Simulation summary

DyCsSb2Se5 (Pnma) by r2SCAN+rVV10 → volume per atom 30.4 Å³/atom
InBiO2 (Cmcm) by r2SCAN+rVV10 → volume per atom 17.4 Å³/atom
RhIr2In4Ga (P-4n2) by DFT (PBEsol) → volume per atom 17.9 Å³/atom
DySb3Se4S2 (P2_1/m) by r2SCAN+rVV10 → volume per atom 25.7 Å³/atom
HfS (P6_3/mmc) by DFT (r2SCAN) → volume per atom 17.4 Å³/atom
NaSmW2O8 (I-4) by DFT (r2SCAN) → volume per atom 13.1 Å³/atom
Be2SiS4 (I-4) by r2SCAN+rVV10 → volume per atom 16.7 Å³/atom
Be2Pt2Ca (I4/mmm) by DFT (r2SCAN) → volume per atom 15.7 Å³/atom
WZnO3F2 (Pmma), spin polarization neglected by r2SCANh → volume per atom 14.3 Å³/atom
NaCs2SbF6 (Fm-3m) by rev-vdW-DF2 → volume per atom 18.9 Å³/atom
RuBe6O8 (P-42m) by DFT (r2SCAN) → volume per atom 8.2 Å³/atom
ScHO (Pnma) by hybrid DFT (HSE06) → volume per atom 9.9 Å³/atom
PbKSb (Pnma) by DFT (r2SCAN) → volume per atom 39.2 Å³/atom
Au4Pd2Sr (I4/mmm) by DFT (r2SCAN) → volume per atom 19.2 Å³/atom
Ti2WTl (Fm-3m) by DFT (r2SCAN) → volume per atom 17.3 Å³/atom
LiOsAlH6 (R3) by hybrid DFT (HSE06) → volume per atom 9.4 Å³/atom
V6KS8 (P-6) by DFT (r2SCAN) → volume per atom 17.6 Å³/atom
Os2Pa (P6_3/mmc) by DFT (r2SCAN) → volume per atom 17.9 Å³/atom
CsB3Se5 (P2_1) by r2SCAN+rVV10 → volume per atom 26.0 Å³/atom
InAgMg3Ba (P-6m2) by DFT (r2SCAN) → volume per atom 27.0 Å³/atom
WMoTe4 (P-6m2) by HSE06+D3 → volume per atom 23.7 Å³/atom
Al4IrMn (Pmmm), spin polarization neglected by DFT (r2SCAN) → volume per atom 13.4 Å³/atom
Y2GeI2 (R-3m) by r2SCAN+D4 → volume per atom 33.0 Å³/atom
MoWO6 (P2_1/c) by DFT (r2SCAN) → volume per atom 13.3 Å³/atom